First-principles data

PBEsol on HSE06 geometries gives Cu on Si's site in 4H-SiC in P63mc (4H polytype, charge -2, spin 1/2, on the hexagonal site of Si, about Cs symmetry, nucleus: Si with 4 C at 1.81 to 1.91 Å, 3.08 Å from the atom with the most spin, mean of 2 alike) a net spin within the atom's Voronoi cell of 0.005 electrons.
DD-PBE0 on HSE06 geometries predicts that In on Si's site next to interstitial Fe in diamond cubic Si in Fd-3m (charge +1, spin 2, about Cs symmetry, nucleus: Si with 4 Si at 2.36 to 2.41 Å and 1 Fe at 2.83 Å, 2.83 Å from the atom with the most spin) has a net spin within the atom's Voronoi cell of 0.015 electrons.